Formula & Case & Method & Remark & Result \\
\hline
amorphous phase of In-Ga-Zn-O with 4:1:1 cation stoichiometry & In atom (neighbours O at 2.10, 2.11, 2.15 and 2.19 Å; nearest metal In at 3.26 Å; 2.07 Å from the defect) with the most spin in its sphere at an O vacancy with one H 2.9 Å away (charge 0; as H on metal; the missing O was bonded to 3 In and 1 Zn; the metals nearest to the vacant site are In at 2.1 Å, In at 2.2 Å, Zn at 2.3 Å, In at 2.3 Å and In at 3.6 Å) & HSE06 on r²SCAN geometries & not checked against measurements; a learned potential made the glass; it may ionize in a larger cell; this method's Ga and In couplings were 30 to 70% too small in two measured radicals; the isotropic part lacks core polarization; this form is never the stable one in HSE06 & A$_{iso}$(¹¹⁵In) 3063 MHz; principal value of A(¹¹⁵In) with the smallest magnitude 3009 MHz; ¹¹⁵In HFCC (intermediate-magnitude principal component) 3013 MHz; A$_{max}$(¹¹⁵In) (hyperfine principal value of largest magnitude) 3168 MHz \\
low-density amorphous InGaZnO$_4$ (5.24 g/cm³) & In atom (neighbours O at 2.01, 2.05, 2.18 and 2.28 Å; nearest metal Ga at 2.94 Å; 5.08 Å from the defect) at an O vacancy holding one H (charge 0; as H on metal; the missing O was bonded to 2 Ga and 1 Zn; nearest metals Ga at 1.7 Å, Zn at 2.0 Å, Ga at 2.3 Å, Zn at 3.0 Å and Zn at 3.4 Å) & HSE06 on r²SCAN geometries & not checked against measurements; a learned potential made the glass; it may ionize in a larger cell; this method's Ga and In couplings were 30 to 70% too small in two measured radicals; the isotropic part lacks core polarization; this form is never the stable one in HSE06 & A$_{iso}$(¹¹⁵In) 1628 MHz; principal value of A(¹¹⁵In) with the smallest magnitude 1556 MHz; ¹¹⁵In HFCC (intermediate-magnitude principal component) 1563 MHz; A$_{max}$(¹¹⁵In) (hyperfine principal value of largest magnitude) 1764 MHz \\
amorphous ternary oxide containing indium and gallium in a mole ratio of 2 to 1 & In atom (neighbours O at 2.07, 2.11 and 2.14 Å; nearest metal Ga at 3.01 Å; 2.21 Å from the defect) with the most spin in its sphere at an O vacancy holding one H (charge 0; as H on metal; the missing O was bonded to 2 In and 2 Ga; nearest metals Ga at 1.9 Å, Ga at 2.1 Å, In at 2.2 Å, In at 2.6 Å and Ga at 3.4 Å) & r²SCAN & not checked against measurements; a learned potential made the glass; the structure isn't a minimum in HSE06; it may ionize in a larger cell; this method's Ga and In couplings were 30 to 70% too small in two measured radicals; the isotropic part lacks core polarization; this form is never the stable one in HSE06 & A$_{iso}$(¹¹⁵In) 4619 MHz; principal value of A(¹¹⁵In) with the smallest magnitude 4543 MHz; ¹¹⁵In HFCC (intermediate-magnitude principal component) 4546 MHz; A$_{max}$(¹¹⁵In) (hyperfine principal value of largest magnitude) 4769 MHz \\
amorphous phase of In-Ga-Zn-O with 3:1:1 cation stoichiometry & metal with the most spin at an O vacancy holding one H (charge 0; with one electron trapped on metals) & LAK on r²SCAN geometries & not checked against measurements; a learned potential made the glass; the isotropic part lacks core polarization; such forms are almost never the stable ones; most sites may ionize in a larger cell; some sites have a separate and much higher structure than the next lower charge's & isotropic hyperfine coupling constant of ¹¹⁵In, mean over 8 sites where the atom is In 3772 MHz; lowest ¹¹⁵In Fermi contact hyperfine coupling over 8 sites where the metal in question is In 2283 MHz; maximum isotropic ¹¹⁵In hyperfine coupling constant among 8 sites where that atom is In 4924 MHz; variation (1σ) of the isotropic hyperfine coupling constant of the ¹¹⁵In nucleus over 8 sites where that metal is In 1190 MHz \\
amorphous phase of In-Ga-Zn-O with 1:1:2 cation stoichiometry & In atom (neighbours O at 2.09, 2.16, 2.16, 2.31 and 2.57 Å; nearest metal Ga at 3.18 Å; 2.05 Å from the defect) with the most spin in its sphere at an O vacancy with one H 3.6 Å away (charge 0; as H on metal; the missing O was bonded to 1 In, 1 Ga and 2 Zn; the metals nearest to the vacant site are In at 2.0 Å, In at 2.0 Å, Zn at 2.1 Å, Ga at 2.6 Å and Zn at 3.3 Å) & LAK on r²SCAN geometries & not checked against measurements; a learned potential made the glass; it may ionize in a larger cell; the isotropic part lacks core polarization; this form is never the stable one in HSE06 & A$_{iso}$(¹¹⁵In) 1980 MHz; principal value of A(¹¹⁵In) with the smallest magnitude 1923 MHz; ¹¹⁵In HFCC (intermediate-magnitude principal component) 1928 MHz; A$_{max}$(¹¹⁵In) (hyperfine principal value of largest magnitude) 2090 MHz \\
amorphous ternary oxide containing indium and gallium in a mole ratio of 3 to 1 & In atom (neighbours O at 2.14, 2.14, 2.16, 2.21, 2.22 and 2.25 Å; nearest metal In at 2.99 Å; 2.77 Å from the defect) at an O vacancy with one H 3.9 Å away (charge 0; as H on metal; the missing O was bonded to 1 In and 2 Ga; the metals nearest to the vacant site are Ga at 1.4 Å, In at 2.2 Å, In at 2.5 Å, In at 2.6 Å and In at 3.6 Å) & r²SCAN & not checked against measurements; a learned potential made the glass; this method's Ga and In couplings were 30 to 70% too small in two measured radicals; the isotropic part lacks core polarization; this form is never the stable one in HSE06 & A$_{iso}$(¹¹⁵In) 52.6 MHz; principal value of A(¹¹⁵In) with the smallest magnitude 49.6 MHz; ¹¹⁵In HFCC (intermediate-magnitude principal component) 50.2 MHz; A$_{max}$(¹¹⁵In) (hyperfine principal value of largest magnitude) 58.2 MHz \\
amorphous phase of In-Ga-Zn-O with 1:3:6 cation stoichiometry & In atom (neighbours O at 2.08, 2.21, 2.25, 2.26 and 2.53 Å; nearest metal Zn at 2.81 Å; 1.16 Å from the defect) with the most spin in its sphere at an O vacancy with one H 2.8 Å away (charge 0; as H on metal; the missing O was bonded to 2 In, 1 Ga and 1 Zn; the metals nearest to the vacant site are In at 1.2 Å, Zn at 1.9 Å, Ga at 2.5 Å, In at 3.2 Å and Zn at 3.4 Å) & LAK on r²SCAN geometries & not checked against measurements; a learned potential made the glass; it may ionize in a larger cell; the isotropic part lacks core polarization; this form is never the stable one in HSE06 & A$_{iso}$(¹¹⁵In) 4256 MHz; principal value of A(¹¹⁵In) with the smallest magnitude 4181 MHz; ¹¹⁵In HFCC (intermediate-magnitude principal component) 4183 MHz; A$_{max}$(¹¹⁵In) (hyperfine principal value of largest magnitude) 4404 MHz \\
amorphous phase of In-Ga-Zn-O with 3:2:1 cation stoichiometry & In atom (neighbours O at 2.05, 2.22, 2.29, 2.36, 2.42 and 2.51 Å; nearest metal Zn at 3.04 Å; 2.57 Å from the defect) with the most spin in its sphere at an O vacancy holding one H (charge 0; as H on metal; the missing O was bonded to 4 In; nearest metals In at 2.1 Å, In at 2.1 Å, In at 2.1 Å, In at 2.6 Å and In at 2.9 Å) & r²SCAN & not checked against measurements; a learned potential made the glass; it may ionize in a larger cell; this method's Ga and In couplings were 30 to 70% too small in two measured radicals; the isotropic part lacks core polarization; this form is never the stable one in HSE06 & A$_{iso}$(¹¹⁵In) 2755 MHz; principal value of A(¹¹⁵In) with the smallest magnitude 2697 MHz; ¹¹⁵In HFCC (intermediate-magnitude principal component) 2697 MHz; A$_{max}$(¹¹⁵In) (hyperfine principal value of largest magnitude) 2872 MHz \\
amorphous ternary oxide containing indium and zinc in a mole ratio of 5 to 1 & In atom (neighbours O at 2.03, 2.04, 2.11, 2.24 and 2.44 Å; nearest metal In at 3.00 Å; 3.77 Å from the defect) at an O vacancy holding one H (charge 0; as H on metal; the missing O was bonded to 4 In; nearest metals In at 1.8 Å, In at 2.4 Å, In at 2.7 Å, In at 2.7 Å and Zn at 3.4 Å) & r²SCAN & not checked against measurements; a learned potential made the glass; it may ionize in a larger cell; this method's Ga and In couplings were 30 to 70% too small in two measured radicals; the isotropic part lacks core polarization; this form is never the stable one in HSE06 & A$_{iso}$(¹¹⁵In) 62.2 MHz; principal value of A(¹¹⁵In) with the smallest magnitude 48.9 MHz; ¹¹⁵In HFCC (intermediate-magnitude principal component) 53.6 MHz; A$_{max}$(¹¹⁵In) (hyperfine principal value of largest magnitude) 83.9 MHz \\
amorphous phase of In-Ga-Zn-O with 1:4:1 cation stoichiometry & In atom (neighbours O at 2.06, 2.11, 2.15, 2.16 and 2.25 Å; nearest metal Zn at 3.07 Å; 4.35 Å from the defect) at an O vacancy with one H 3.7 Å away (charge 0; as H on metal; the missing O was bonded to 3 Ga; the metals nearest to the vacant site are Ga at 1.5 Å, Zn at 2.1 Å, Ga at 2.6 Å, Ga at 3.1 Å and In at 4.0 Å) & LAK on r²SCAN geometries & not checked against measurements; a learned potential made the glass; the isotropic part lacks core polarization; this form is never the stable one in HSE06 & A$_{iso}$(¹¹⁵In) 48.4 MHz; principal value of A(¹¹⁵In) with the smallest magnitude 45.8 MHz; ¹¹⁵In HFCC (intermediate-magnitude principal component) 46.5 MHz; A$_{max}$(¹¹⁵In) (hyperfine principal value of largest magnitude) 52.7 MHz \\
amorphous phase of In-Ga-Zn-O with 4:2:3 cation stoichiometry & In atom (neighbours O at 2.00, 2.05, 2.07 and 2.08 Å; nearest metal Ga at 3.17 Å; 2.9 Å from the defect) at an O vacancy holding one H (charge 0; as H on metal; the missing O was bonded to 2 In and 1 Zn; nearest metals Zn at 1.9 Å, In at 1.9 Å, In at 2.9 Å, In at 2.9 Å and Ga at 3.2 Å) & HSE06 on r²SCAN geometries & not checked against measurements; a learned potential made the glass; this method's Ga and In couplings were 30 to 70% too small in two measured radicals; the isotropic part lacks core polarization; this form is never the stable one in HSE06 & A$_{iso}$(¹¹⁵In) -26.3 MHz; principal value of A(¹¹⁵In) with the smallest magnitude -25.6 MHz; ¹¹⁵In HFCC (intermediate-magnitude principal component) -25.7 MHz; A$_{max}$(¹¹⁵In) (hyperfine principal value of largest magnitude) -27.7 MHz \\
amorphous phase of In-Ga-Zn-O with 10:1:1 cation stoichiometry & In atom (neighbours O at 2.11, 2.12, 2.13, 2.21 and 2.21 Å; nearest metal In at 3.21 Å; 4.72 Å from the defect) at an O vacancy holding one H (charge 0; as H on metal; the missing O was bonded to 4 In; nearest metals In at 1.9 Å, In at 2.0 Å, In at 2.5 Å, In at 2.9 Å and In at 4.1 Å) & LAK on r²SCAN geometries & not checked against measurements; a learned potential made the glass; it may ionize in a larger cell; the isotropic part lacks core polarization; this form is never the stable one in HSE06 & A$_{iso}$(¹¹⁵In) 46.1 MHz; principal value of A(¹¹⁵In) with the smallest magnitude 43.8 MHz; ¹¹⁵In HFCC (intermediate-magnitude principal component) 44.1 MHz; A$_{max}$(¹¹⁵In) (hyperfine principal value of largest magnitude) 50.4 MHz \\